First-principles data

formula & space group & system & method & remark & surface energy γ [J m⁻²] & experiment \\
\hline
rhombohedral yttrium oxide & R$\bar{3}$c & (0001) face, 7.6 Å film & GGA-PBE & - & 1.33 & Y2O3 (cubic, Ia-3): mean surface energy = 1.66 J/m² (surface enthalpy) \\
rhombohedral InAlAsSb & R3m & (11$\bar{2}$0) face, 6.6 Å film & SevenNet-l3i5 (machine-learned potential) & - & 0.46 & - \\
trigonal copper indium oxide & P3m1 & (11$\bar{2}$0) face, 3.4 Å film & MACE-MPA-0 (machine-learned potential) & - & 0.44 & - \\
cubic nickel & Fm$\bar{3}$m & (110) face, 11.2 Å film & GGA-PBEsol & doubtful: it includes the strain energy of another functional's geometry & 3.14 & Ni (fcc, Fm-3m): mean surface energy = 1.8 J/m² \\
PtTe & R-3m & (11-20) surface, 6.0 Å film & GGA-PBEsol & - & 1.12 & - \\
orthorhombic iron nickel fluoride FeNiF$_{4}$ & Cmmm & (010) face, 13.4 Å film & GGA-PBEsol & - & 0.39 & - \\
trigonal In$_{2}$BAs$_{3}$ & P3m1 & (11$\bar{2}$0) face, 8.0 Å film & GGA-PBE & doubtful: it includes the strain energy of another functional's geometry & 0.08 & - \\
Li2ScInO4 & I-4m2 & (100) surface, 8.5 Å film & GGA-PBE & doubtful: it includes the strain energy of another functional's geometry & 0.68 & - \\
monoclinic ordered Al$_{0.75}$In$_{0.25}$N & Cm & (010) face, 8.0 Å film & r²SCAN & - & 2.00 & - \\
monoclinic zirconia & - & (010) face, 5.2 Å film & vdW-DF-cx & - & 2.68 & ZrO2 (monoclinic, P21/c): mean surface energy = 3.4 J/m² (surface enthalpy, anhydrous surface, averaged over facets, calorimetry on nanoparticles) \\
dhcp aluminum & - & (10$\bar{1}$0) face, 7.4 Å film & MEAM (force field) & - & 0.64 & Al (Fm-3m): mean surface energy = 1.14 J/m² (in ultra high vacuum or helium) \\
monoclinic intermetallic PtCu$_{3}$ & P2/m & (100) face, 12.6 Å film & GGA-PBEsol & doubtful: it includes the strain energy of another functional's geometry & 2.49 & - \\